[LAK ΔSCF on r²SCAN geometries] non-crystalline In–Ga–Zn oxide with [In]:[Ga]:[Zn] = 4:2:3, In atom (with a share of the trapped electrons; neighbours O at 2.13, 2.17 and 2.25 Å; nearest metal In at 2.95 Å; 1.88 Å from the defect) at an O vacancy holding one H (charge -1; as H on metal; the missing O was bonded to 3 In and 1 Zn; nearest metals In at 1.9 Å, In at 2.2 Å, In at 2.2 Å, In at 2.4 Å and Zn at 2.9 Å) (remark: not checked against measurements; a learned potential made the glass; it may ionize in a larger cell; metals trap two of the electrons, and in HSE06 such forms are almost never as stable as charge +1; without the cell's charged background, about 0.2 eV higher per unit of positive charge): In 3d core-level binding energy shift relative to the In average in the defect-free film = -0.51 eV